With LAK ΔSCF on r²SCAN geometries, we obtain for an In atom (with a share of the trapped electrons; neighbours O at 2.01, 2.16 and 2.19 Å; nearest metal In at 2.74 Å; 4.03 Å from the defect) at interstitial H (charge -1; as a hydroxyl; nearest metals In at 2.6 Å, In at 2.7 Å, In at 2.7 Å, In at 3.0 Å and In at 3.1 Å) in amorphous In-Ga-Zn-O (In:Ga:Zn = 4:1:1) (remark: not checked against measurements; a learned potential made the glass; it may ionize in a larger cell; metals trap two of the electrons, and in HSE06 such forms are almost never as stable as charge +1; without the cell's charged background, about 0.2 eV higher per unit of positive charge) an In 3d chemical shift in binding energy, referenced to the average of all In sites in the defect-free film of -0.73 eV.